First-principles data

According to transition-state theory on optB88-vdW//r2SCAN+rVV10, the reaction Mo(MeCp)(CO)2(NO) → Mo(MeCp)(CO)(NO)* + CO (Mo(MeCp)(CO)2(NO) = dicarbonyl(methylcyclopentadienyl)(nitrosyl)molybdenum) at a full inhibitor layer of acetylacetone (enol) (bound by Hacac + NH2* → C5H7O2* + NH3; 3.4 per nm²), less one molecule per cell, on a-Si<sub>3</sub>N<sub>4</sub> with 4.3 NH<sub>2</sub>/nm² and 4.3 NH/nm² (supercell area 1.16 nm², p<sub>gas</sub> = 10 Pa) (remark: not checked against measurements; an unconfirmed saddle; its edge-sharing tetrahedra may be unusually reactive; one patch of a glass that a learned potential made; the slab has a lower form; with estimated vibrations) has a log10 of the rate constant of the reaction from the adsorbed state in s⁻¹ (250 °C) of -10.5. At the transition-state theory on HSE06-D3(BJ)//r2SCAN+rVV10 level, the reaction RuO4 → RuO4* (with its Ru=O added across a bond of the surface's Si, which opens) on a-SiO<sub>2</sub> with a Si-CH<sub>3</sub> coverage of 4.1 nm⁻² (supercell area 1.45 nm², p<sub>gas</sub> = 10 Pa) (remark: r2SCAN+rVV10 missed its lab check on sticking probabilities; a lower, reacted state exists; may include the release of crowding strain; one patch of a glass that a learned potential made; the slab may have a lower form; with estimated vibrations) shows a log10 of the rate constant of the reaction from the adsorbed state in s⁻¹ (250 °C) of -8.6. At the transition-state theory on optB88-vdW//r2SCAN+rVV10 level, the reaction O-H* + Hf(MeCp)2Me2 → O-Hf(MeCp)Me2* + MeCpH (Hf(MeCp)2Me2 = dimethylbis(methylcyclopentadienyl)hafnium) at a full inhibitor layer of bis(dimethylamino)dimethylsilane (bound by SiMe2(NMe2)2 + H* → SiC4H12N* + C2H7N; 1.7 per nm²), less one molecule per cell, on amorphous HfO2 with 6.7 OH per nm² (1.19 nm² cell, gas at 10 Pa) (remark: not checked against measurements; an unconfirmed saddle; one patch of a glass that a learned potential made; with estimated vibrations) shows a log10 of the rate constant of the reaction from the adsorbed state in s⁻¹ (250 °C) of -8.8. At the transition-state theory on optB88-vdW//r2SCAN+rVV10 level, the reaction [C2H2N3]H* + MoCl5 → [C2H2N3]MoCl4* + HCl at a full inhibitor layer of 1,2,4-triazole (bound by triazole + OH* → C2H2N3* + H2O; 2.7 per nm²) on amorphous Al2O3 with 7.2 OH per nm² (1.11 nm² cell, gas at 10 Pa) (remark: not checked against measurements; one patch of a glass that a learned potential made; the slab has a lower form; with estimated vibrations) shows a log10 of the rate constant of the reaction from the adsorbed state in s⁻¹ (400 °C) of -7.4. At the transition-state theory on rev-vdW-DF2//r2SCAN+rVV10 level, the reaction [C2H5O]* + Mo(PhEt)2 → [C2H5O]Mo(PhEt)* + PhEt (Mo(PhEt)2 = bis(ethylbenzene)molybdenum) at a full inhibitor layer of ethanol (bound by EtOH → C2H5O* + ½ H2; 6.7 per nm²) on pristine W(110) (supercell area 1.48 nm², p<sub>gas</sub> = 10 Pa) (remark: not checked against measurements; from a constrained structure, not a true saddle; its electronic state is in doubt; with estimated vibrations) shows a log10 of the rate constant of the reaction from the adsorbed state in s⁻¹ (250 °C) of -43.2. According to transition-state theory on optB88-vdW//r2SCAN+rVV10, the reaction Ru(EtCp)(NC4H4) → Ru(EtCp)* + NC4H4* (Ru(EtCp)(NC4H4) = (ethylcyclopentadienyl)(pyrrolyl)ruthenium) at a full inhibitor layer of bis(dimethylamino)dimethylsilane (bound by SiMe2(NMe2)2 → SiC6H17N2* + ½ H2; 1.9 per nm²) on bare Ru(0001) (1.57 nm² cell, gas at 10 Pa) (remark: not checked against measurements; from a constrained structure, not a true saddle; the inhibitors move aside, over an unknown barrier; the top may be a constrained point on the way into the layer; with estimated vibrations) has a log10 of the rate constant of the reaction from the adsorbed state in s⁻¹ (250 °C) of -1.4.